6-atom nickel nucleus on the surface of monolayer MoTe₂, most stable configuration found, no reaction with the surface / rev-vdW-DF2 (remark: the same calculation in r2SCAN+rVV10 missed its lab check; an atom lies within the surface; includes the cost of raising sunken adatoms to the surface; rests on an intact structure that is metastable against reacting with the surface) / energy gain per atom on clustering of isolated adatoms (positive if clustering is favorable): -0.57 eV / adatom detachment energy (one atom, final state an isolated adatom): -0.17 eV
3-atom Nb nanocluster on Ru(0001) with O occupying 25% of the hcp hollows in a (2×2) superstructure, lowest-energy configuration found, surface reaction allowed / DFT (PBEsol) (remark: the same calculation in r2SCAN+rVV10 missed its lab check; it reacts with the surface, and a lower structure may well be missing; a larger cell may hold a lower, longer shape) / energy gain per atom on clustering of isolated adatoms (positive if clustering is favorable): 1.16 eV / E_f/atom, referenced to the bulk metal: -1.33 eV
a 6-atom Fe cluster on monolayer MoSe2, lowest form found, unreacted with the surface / HSE06+D3(BJ)//r²SCAN+rVV10 (remark: the same calculation in r2SCAN+rVV10 missed its lab check; rests on an intact structure that is metastable against reacting with the surface) / energy gain per atom on clustering of isolated adatoms (positive if clustering is favorable): 1.07 eV / cluster binding energy per atom with respect to atoms in vacuum (> 0 if bound): 1.95 eV / splitting energy into 4-atom + 2-atom adsorbed clusters: 2.79 eV
cluster of 4 Mg atoms on the bare TaC(100) surface, most stable configuration found, no reaction with the surface / r²SCAN+rVV10 (remark: this method missed its lab check) / energy gain per atom on clustering of isolated adatoms (positive if clustering is favorable): 0.62 eV / adatom detachment energy (one atom, final state an isolated adatom): 0.94 eV / E_f/atom, referenced to the bulk metal: -0.08 eV / cluster binding energy per atom with respect to atoms in vacuum (> 0 if bound): 1.89 eV / splitting energy into 2-atom + 2-atom adsorbed clusters: 1.03 eV
6-atom Fe nanocluster on bare Si-Co-Si-terminated CoSi₂(111), most stable configuration found, no reaction with the surface / RPBE (remark: the same calculation in r2SCAN+rVV10 missed its lab check; the flat form isn't level) / energy gain per atom on clustering of isolated adatoms (positive if clustering is favorable): -0.69 eV / adatom detachment energy (one atom, final state an isolated adatom): -0.61 eV / E_f/atom, referenced to the bulk metal: 0.13 eV / cluster binding energy per atom with respect to atoms in vacuum (> 0 if bound): 4.14 eV / splitting energy into 4-atom + 2-atom adsorbed clusters: -0.52 eV / splitting energy into 3-atom + 3-atom adsorbed clusters: -0.72 eV
adsorbed Ir cluster of 6 atoms on fluorinated alpha-Al₂O₃ (0001) having 15.3 F/nm² in bridging positions, most stable configuration found, no reaction with the surface / HSE06+D3(BJ)//r²SCAN+rVV10 (remark: the same calculation in r2SCAN+rVV10 missed its lab check) / energy gain per atom on clustering of isolated adatoms (positive if clustering is favorable): 3.23 eV / cluster binding energy per atom with respect to atoms in vacuum (> 0 if bound): 3.58 eV / splitting energy into 4-atom + 2-atom adsorbed clusters: 5.32 eV
2-atom Mg cluster on the clean buckled-dimer Ge(100)-p(2×2) surface, most stable configuration found, no reaction with the surface / DFT (PBEsol) (remark: the same calculation in r2SCAN+rVV10 missed its lab check; may include a change of the surface itself; the flat form may be barely stable, or a saddle; the flat form isn't level) / energy gain per atom on clustering of isolated adatoms (positive if clustering is favorable): 0.01 eV / adatom detachment energy (one atom, final state an isolated adatom): 0.03 eV / E_f/atom, referenced to the bulk metal: -0.08 eV / cluster binding energy per atom with respect to atoms in vacuum (> 0 if bound): 1.80 eV
Pd cluster of 6 atoms on β-Si₃N₄(10-10) carrying 4.5 NH₂/nm² and 4.5 NH/nm², most stable configuration found, no reaction with the surface / r²SCAN+rVV10 (remark: this method missed its lab check; may include a change of the surface itself; an atom lies within the surface) / energy gain per atom on clustering of isolated adatoms (positive if clustering is favorable): 0.96 eV / adatom detachment energy (one atom, final state an isolated adatom): 1.15 eV
cluster of 5 Co atoms on the bare RuO₂(110) surface, most stable configuration found, no reaction with the surface / r²SCAN+rVV10 (remark: this method missed its lab check; the slab's magnetism may be an artefact) / energy gain per atom on clustering of isolated adatoms (positive if clustering is favorable): 0.44 eV
adsorbed Ni 6-mer on clean rutile-type TiO₂(110), most stable configuration found, no reaction with the surface / rev-vdW-DF2 (remark: the same calculation in r2SCAN+rVV10 missed its lab check; depends on the slab's thickness) / energy gain per atom on clustering of isolated adatoms (positive if clustering is favorable): 0.71 eV / E_f/atom, referenced to the bulk metal: 1.42 eV / splitting energy into 4-atom + 2-atom adsorbed clusters: 1.95 eV / splitting energy into 3-atom + 3-atom adsorbed clusters: 2.07 eV
a 3-atom Rh cluster on Si(111), with one CH3 on each top Si atom, lowest form found, unreacted with the surface / r²SCAN+rVV10 (remark: this method missed its lab check; may include a change of the surface itself; an atom lies within the surface; the lowest form lies wholly beneath the top layer; the flat form may be barely stable, or a saddle; the flat form isn't level) / energy gain per atom on clustering of isolated adatoms (positive if clustering is favorable): 0.65 eV / adatom detachment energy (one atom, final state an isolated adatom): 1.29 eV / E_f/atom, referenced to the bulk metal: 0.44 eV / cluster binding energy per atom with respect to atoms in vacuum (> 0 if bound): 5.35 eV
Sb_5 cluster adsorbed on Ir(111), most stable configuration found, no reaction with the surface / RPBE (remark: the same calculation in r2SCAN+rVV10 missed its lab check) / energy gain per atom on clustering of isolated adatoms (positive if clustering is favorable): -0.18 eV / adatom detachment energy (one atom, final state an isolated adatom): -0.32 eV / cluster binding energy per atom with respect to atoms in vacuum (> 0 if bound): 3.80 eV / splitting energy into 3-atom + 2-atom adsorbed clusters: -0.55 eV